Within r²SCAN+rVV10//rev-vdW-DF2, the reaction HCOOH* → COOH* + H* on Rh(111) precovered with 1.3 hfac per nm² (1.57 nm² cell, hfac: hexafluoroacetylacetonate) (remark: the same calculation in rev-vdW-DF2 missed its lab check on clean surfaces' barriers; any barrier to entering the layer is left out; the slab's lower magnetic state isn't used) is found to have a saddle-point energy with respect to the gaseous reactant of -0.67 eV.
the reaction CH3CH(CH3)OH* → CH3CH(CH2)OH* + H* on Ru(0001) precovered with 1.3 PhEt per nm² (1.59 nm² cell, PhEt: ethylbenzene) was studied in rev-vdW-DF2 (remark: this method missed its lab check on clean surfaces' barriers; any barrier to entering the layer is left out), where its saddle-point energy with respect to the gaseous reactant equals -0.06 eV.
Within rev-vdW-DF2, the reaction Mo(N(CH3)2)4* → Mo(CH3NCH2)(N(CH3)2)3* + H* on Mo(110) precovered with 5.7 CH3 per nm² (1.75 nm² cell) (remark: this method missed its lab check on clean surfaces' barriers; any barrier to entering the layer is left out) is found to have a saddle-point energy with respect to the gaseous reactant of -0.35 eV.
Within optB88-vdW//rev-vdW-DF2, O2* → 2 O* on Cl-precovered Ir(111) (7.8 Cl/nm²) (1.03 nm² cell) (remark: the same calculation in rev-vdW-DF2 missed its lab check on clean surfaces' barriers; the layer rearranges into a higher form than its reference, and a lower one may exist; the search may have missed a lower arrangement of the layer; any barrier to entering the layer is left out) is found to have a saddle-point energy with respect to the gaseous reactant of -0.87 eV.
the reaction SiH3OC(CH3)(CHC(CH3)(O))* → acac* + SiH3* on Ni/Si-terminated NiSi(010) (axes b < a < c) (acac: acetylacetonate) was studied in optB88-vdW//rev-vdW-DF2 (remark: the same calculation in rev-vdW-DF2 missed its lab check), where its saddle-point energy with respect to the gaseous reactant equals -2.31 eV.